DFT results

HfIrGe [Pnma], (100) surface, 12.9 Å film by BEEF-vdW (remark: doubtful: it includes the strain energy of another functional's geometry) -> surface formation energy 2.04 J/m²
In2Pd4SnSbBi2 [Cm] by r2SCAN -> density of states N(E) averaged over approximately EF ± 0.4 eV 0.372 states/eV per atom, Hill shear modulus 25.62 GPa, VRH-averaged elastic modulus E 70.10 GPa, mixing enthalpy with respect to C2/m InPd2SnBi and C2/m InPd2SbBi 0.518 meV/atom, polycrystalline Poisson's ratio ν (Hill average) 0.368, polycrystalline longitudinal sound velocity 3.569 km s⁻¹
InCuNiHf [P-3m1], neutral hafnium-on-copper antisite defect (Hf_Cu), cell size N_atoms = 32 by HSE06 -> density of states N(E) averaged over approximately EF ± 0.4 eV 0.396 states/eV per atom
RuCo2Ni3Al6 [P2/m] by r2SCAN -> density of states N(E) averaged over approximately EF ± 0.4 eV 0.346 states/eV per atom, spin polarization near the Fermi level 19.53 %, maximum spin magnetic moment on a single atom 0.590 μB
BeAg2GeSe4 [I-4], As substituting for Se, 1 in 16 by PBEsol0 (remark: doubtful) -> calculated widest band gap in the vicinity of the Fermi level 1.322 eV
VMo2ZrS8 [Pmm2] by optB88-vdW -> density of states N(E) averaged over approximately EF ± 0.4 eV 0.553 states/eV per atom
NaBC [P-6m2], gallium replacing boron (Ga_B), substitution level 1/12 by LDA (remark: doubtful: it includes the strain energy of another functional's geometry) -> energy of substitution 2.64 eV
Pb8Sn2Se3S3Te4 [Amm2] by r²SCAN-L -> calculated Eg 0.52 eV
Ag2NiCo5 [Cm], neutral vacancy on the cobalt sublattice (V_Co) (site 1 of 5), cell size N_atoms = 24 by PBEsol -> average outward movement of the atoms coordinating the defect site -0.014 Å, largest displacement magnitude among host-lattice atoms 0.107 Å
Ni12CoFe3 [P4/mmm], copper replacing nickel (Cu_Ni) (site 1 of 5), 8.33% Cu-doped by r2SCAN -> density of states N(E) averaged over approximately EF ± 0.4 eV 0.737 states/eV per atom, spin polarization near the Fermi level -62.03 %, net spin magnetic moment per cell 19.11 μB, maximum spin magnetic moment on a single atom 3.198 μB
GaAl2PSb2 [Cm], (010) surface, 8.4 Å film by HSEsol -> calculated Eg 1.46 eV
WRu2Zn [Fm-3m], neutral Zn-on-W antisite, 32-atom cell, from the pure elements by r²SCAN+D3(BJ) -> defect formation energy 0.79 eV